Crystal & Space group & System & Functional & Ionization potential (IP) [eV] \\
\hline
HfSnPtSe6 & - & neutral Hf on the Sn site (Hf_Sn) in a sheet, 36 atoms/cell & PBEsol & 5.7 \\
SiTe & Cmc21 & sheet, 1 layer & r2SCAN+D3(BJ) & 4.6 \\
Pb5S2SeTe2 & C2/m & (010) slab, thickness t = 6.5 Å & HSE06 & 4.7 \\
AgSeO3 & P-1 & atomically thin sheet, 1L & rev-vdW-DF2 & 6.8 \\
In2ZrF6 & C2/m & (010) slab, thickness t = 15.5 Å & HSE06 & 7.1 \\
PdTeI2 & - & atomically thin sheet & PBEsol & 5.7 \\
RbLiO & Pnma & (110) slab, thickness t = 9.2 Å & WC & 1.9 \\
monoclinic NaSbS2 & - & (001) slab, thickness t = 11.3 Å & HSE06 & 5.2 \\
RbKBrI & P4/mmm & (110) slab, thickness t = 6.9 Å & HSE06+D3(BJ) & 6.5 \\
HfSn2S2Se4 & - & atomically thin sheet & r2SCAN & 6.2 \\
Cs2Se & - & thin (010)-oriented layer, t ≈ 10 Å, outermost Cs atoms replaced with Rb & r2SCAN & 3.0 \\
GeSi2 & P2_1/m & (100) slab, H-terminated 11.0 Å slab & r2SCAN+rVV10 & 5.0 \\
MgCd4SeTe4 & Cm & (010) slab, thickness t = 4.5 Å & TM & 5.6 \\
PdS & P4_2/mmc & (101) slab, thickness t = 9.1 Å & LDA & 5.8 \\
HfS2 & R-3m & sheet, 2 layers & mTASK & 6.8 \\
Ra2AsI & R-3m & (11-20) slab, thickness t = 4.9 Å & HSE06 & 3.3 \\